When a (11-20) slab of YCoO3 (space group R-3c) (slab thickness = 10.7 Å) is calculated with DFT (LDA), the electron affinity χ is 5.5 eV.
When the (001) surface of Ta3N5 (space group Cmcm) (5.2 Å film) is calculated with PBE0@PBE, the electron affinity χ is 3.7 eV.
When the (100) surface of GeSi3 (space group Pmn21) (5.9 Å film, hydrogen-capped) is calculated with SCAN, the electron affinity χ is 2.9 eV.
When the (001) surface of LiGaO2 (space group P41212) (8.0 Å film) is calculated with HSE06@PBE, the electron affinity χ is 3.3 eV.
We ran DFT (r2SCAN) on a 2D form of Sb2Te3 and found that its electron affinity χ is 4.3 eV.
When a 2D form of ordered ZrSTe0.375Se0.625 is calculated with DFT-PBEsol, the electron affinity χ is 5.1 eV.
We ran DFT-PBE on a (11-20) slab of CdGePAs (space group R3m) (slab thickness = 8.2 Å) and found that its electron affinity χ is 4.6 eV.
When a (001) slab of tetragonal BaO2 (slab thickness = 6.9 Å) is calculated with DFT-PBEsol, the electron affinity χ is 2.1 eV.